Zr6AuSn in Pm-3
functional: OFR2
electronic density of states near the Fermi level (within about 0.2 eV): 0.625 states/eV per atom